Simulation summary

[GGA-PBEsol] Hf3C2N (space group I4/mmm), point defect V_Hf^0 (next to 5 C and 1 N), supercell of 30 atoms: D(E) averaged from about 0.4 eV below to about 0.4 eV above EF = 0.243 states/eV per atom
[PBE+D3(BJ)] Ta2PdS6 (space group C2/m), point defect Pd_Ta^0, supercell size: 27 atoms, reference: pure elements: energy of formation = 4.41 eV